{"formula": "BeCd4Te5", "sg": "I-4", "xc": "r2SCAN", "G_VRH [GPa]": 17.82, "VRH Young's modulus [GPa]": 47.07, "elastic stiffness c11 [GPa]": 62.96, "elastic stiffness c12 [GPa]": 31.23, "elastic stiffness c13 [GPa]": 36.44}
{"formula": "Ce2CuRuSi2", "sg": "P-4m2", "xc": "MACE-MPA-0 (machine-learned potential)", "G_VRH [GPa]": 22.18, "VRH Young's modulus [GPa]": 59.88, "elastic stiffness c11 [GPa]": 109.3, "elastic stiffness c12 [GPa]": 39.65, "elastic stiffness c13 [GPa]": 47.21, "elastic stiffness c33 [GPa]": 110.4}
{"formula": "Co4SiGe", "sg": "Pmc21", "xc": "r2SCAN", "remark": "doubtful", "G_VRH [GPa]": 101.4, "VRH Young's modulus [GPa]": 263.2, "Poisson's ratio (Hill)": 0.297, "longitudinal wave speed cL in a polycrystal [km s⁻¹]": 6.415, "transverse sound velocity vt of the polycrystalline aggregate [km s⁻¹]": 3.445, "elastic-constant Debye temperature TD [K]": 516.6}
{"formula": "ZrSiC2", "sg": "P63mc", "xc": "PET-OMAD-S (machine-learned potential)", "G_VRH [GPa]": 57.49, "VRH Young's modulus [GPa]": 153.9, "elastic stiffness c11 [GPa]": 269.8, "elastic stiffness c12 [GPa]": 80.27, "elastic stiffness c13 [GPa]": 117.5, "elastic stiffness c33 [GPa]": 256.8}
{"formula": "C5H7Br2N5", "sg": "Pnma", "xc": "rVV10", "G_VRH [GPa]": 6.48, "VRH Young's modulus [GPa]": 17.59, "Poisson's ratio (Hill)": 0.357}
{"formula": "SrMnAl3", "sg": "Pm-3m", "xc": "PBEsol", "G_VRH [GPa]": 43.51, "VRH Young's modulus [GPa]": 109.4, "elastic stiffness c11 [GPa]": 214.0, "elastic stiffness c12 [GPa]": 5.70, "elastic stiffness c44 [GPa]": 22.01, "frequency of the highest optical mode at Γ in the computed cell [cm^-1]": 460.5}
{"formula": "TaNbIr", "sg": "Fmmm", "xc": "SevenNet-l3i5 (machine-learned potential)", "G_VRH [GPa]": 19.31, "VRH Young's modulus [GPa]": 56.23, "Poisson's ratio (Hill)": 0.456, "longitudinal wave speed cL in a polycrystal [km s⁻¹]": 4.044, "transverse sound velocity vt of the polycrystalline aggregate [km s⁻¹]": 1.153, "elastic-constant Debye temperature TD [K]": 150.0}
{"formula": "WCoNi2Ge2", "sg": "P4mm", "xc": "PET-OMat-S (machine-learned potential)", "G_VRH [GPa]": 41.76, "VRH Young's modulus [GPa]": 116.2, "elastic stiffness c11 [GPa]": 206.2, "elastic stiffness c12 [GPa]": 175.2, "elastic stiffness c13 [GPa]": 144.5, "elastic stiffness c33 [GPa]": 265.9}
{"formula": "Y6Ir4AgAu", "sg": "I4/mmm", "case": "on the lattice of Y6Cu4AgAu", "xc": "MACE-MPA-0 (machine-learned potential)", "G_VRH [GPa]": 35.10, "VRH Young's modulus [GPa]": 92.96, "elastic stiffness c11 [GPa]": 144.2, "elastic stiffness c12 [GPa]": 62.73, "elastic stiffness c13 [GPa]": 66.76, "elastic stiffness c33 [GPa]": 115.4}
{"formula": "La2SiBr2", "sg": "R-3m", "xc": "optB88-vdW", "G_VRH [GPa]": 15.36, "VRH Young's modulus [GPa]": 38.76, "elastic stiffness c11 [GPa]": 69.32, "elastic stiffness c12 [GPa]": 19.47, "elastic stiffness c13 [GPa]": 14.18}
{"formula": "Pt5GaAs", "sg": "P4/mmm", "xc": "PET-OMat-S (machine-learned potential)", "G_VRH [GPa]": 61.56, "VRH Young's modulus [GPa]": 166.8, "elastic stiffness c11 [GPa]": 257.6, "elastic stiffness c12 [GPa]": 172.2, "elastic stiffness c13 [GPa]": 152.2, "elastic stiffness c33 [GPa]": 250.4}
{"formula": "La2GaTe", "sg": "R-3m", "xc": "SevenNet-l3i5 (machine-learned potential)", "remark": "doubtful: it relaxed to a cell whose proportions differ from the given one's by over 8%", "G_VRH [GPa]": 19.70, "VRH Young's modulus [GPa]": 51.56, "elastic stiffness c11 [GPa]": 72.15, "elastic stiffness c12 [GPa]": 27.02, "elastic stiffness c13 [GPa]": 37.22, "elastic stiffness c33 [GPa]": 56.83}
{"formula": "MgAgGaSe3", "sg": "Cm", "xc": "PBEsol", "G_VRH [GPa]": 14.92, "VRH Young's modulus [GPa]": 41.06, "Poisson's ratio (Hill)": 0.376, "longitudinal wave speed cL in a polycrystal [km s⁻¹]": 3.933, "transverse sound velocity vt of the polycrystalline aggregate [km s⁻¹]": 1.756}
{"formula": "RbSrSb", "sg": "P63/mmc", "case": "on the lattice of KSrSb", "xc": "PBEsol", "G_VRH [GPa]": 20.69, "VRH Young's modulus [GPa]": 50.83, "elastic stiffness c11 [GPa]": 62.89, "elastic stiffness c12 [GPa]": 23.93, "elastic stiffness c13 [GPa]": 16.55}
{"formula": "K2ZrF4Br2", "sg": "I4/mmm", "xc": "r2SCAN", "G_VRH [GPa]": 6.24, "VRH Young's modulus [GPa]": 16.90, "Poisson's ratio (Hill)": 0.353, "longitudinal wave speed cL in a polycrystal [km s⁻¹]": 2.988, "transverse sound velocity vt of the polycrystalline aggregate [km s⁻¹]": 1.424}
{"formula": "BeCu3O4", "sg": "P-43m", "xc": "r2SCAN", "remark": "doubtful: the cell is unstable against strain in DFT", "G_VRH [GPa]": 37.73, "VRH Young's modulus [GPa]": 105.5, "elastic stiffness c11 [GPa]": 230.8, "elastic stiffness c12 [GPa]": 143.8, "elastic stiffness c44 [GPa]": 34.30, "Poisson's ratio (Hill)": 0.398}
{"formula": "KGdSSe", "sg": "R3m", "xc": "MACE-MPA-0 (machine-learned potential)", "G_VRH [GPa]": 22.90, "VRH Young's modulus [GPa]": 56.42, "elastic stiffness c11 [GPa]": 76.92, "elastic stiffness c12 [GPa]": 18.75, "elastic stiffness c13 [GPa]": 17.78, "elastic stiffness c33 [GPa]": 56.35}
{"formula": "Ti5Au", "sg": "C2/m", "xc": "PET-MAD-S 1.6 (machine-learned potential)", "remark": "doubtful: it relaxed to a cell whose proportions differ from the given one's by over 8%", "G_VRH [GPa]": 33.43, "VRH Young's modulus [GPa]": 91.34, "Poisson's ratio (Hill)": 0.366, "longitudinal wave speed cL in a polycrystal [km s⁻¹]": 4.717, "transverse sound velocity vt of the polycrystalline aggregate [km s⁻¹]": 2.167, "elastic-constant Debye temperature TD [K]": 282.9}
{"formula": "Cd2Hg4S3Se3", "sg": "Cm", "xc": "Stillinger-Weber (force field)", "G_VRH [GPa]": 25.64, "VRH Young's modulus [GPa]": 67.14, "Poisson's ratio (Hill)": 0.309, "longitudinal wave speed cL in a polycrystal [km s⁻¹]": 3.612, "transverse sound velocity vt of the polycrystalline aggregate [km s⁻¹]": 1.899, "elastic-constant Debye temperature TD [K]": 212.1}
{"formula": "TiMoNbO6", "sg": "P-31c", "xc": "MACE-MPA-0 (machine-learned potential)", "remark": "not the ground state", "G_VRH [GPa]": 72.13, "VRH Young's modulus [GPa]": 189.9, "elastic stiffness c11 [GPa]": 304.0, "elastic stiffness c12 [GPa]": 153.4, "elastic stiffness c13 [GPa]": 130.4, "elastic stiffness c33 [GPa]": 182.3}
{"formula": "MgTl2P2", "sg": "P63/mmc", "xc": "PET-OMAD-S (machine-learned potential)", "G_VRH [GPa]": 18.75, "VRH Young's modulus [GPa]": 49.87, "elastic stiffness c11 [GPa]": 81.81, "elastic stiffness c12 [GPa]": 31.53, "elastic stiffness c13 [GPa]": 29.48, "elastic stiffness c33 [GPa]": 94.86}
{"formula": "Au5NiSb", "sg": "P4/mmm", "xc": "PET-OMat-S (machine-learned potential)", "G_VRH [GPa]": 18.33, "VRH Young's modulus [GPa]": 51.98, "elastic stiffness c11 [GPa]": 125.7, "elastic stiffness c12 [GPa]": 89.56, "elastic stiffness c13 [GPa]": 97.97, "elastic stiffness c33 [GPa]": 128.3}
{"formula": "In2BiP", "sg": "P-4m2", "xc": "LDA", "G_VRH [GPa]": 19.64, "VRH Young's modulus [GPa]": 52.19, "elastic stiffness c11 [GPa]": 80.67, "elastic stiffness c12 [GPa]": 30.66, "elastic stiffness c13 [GPa]": 40.54, "elastic stiffness c33 [GPa]": 72.18}
{"formula": "BaLiSi", "sg": "P63/mmc", "xc": "MACE-MPA-0 (machine-learned potential)", "G_VRH [GPa]": 16.30, "VRH Young's modulus [GPa]": 41.53, "elastic stiffness c11 [GPa]": 56.76, "elastic stiffness c12 [GPa]": 20.07, "elastic stiffness c13 [GPa]": 23.94, "elastic stiffness c33 [GPa]": 33.56}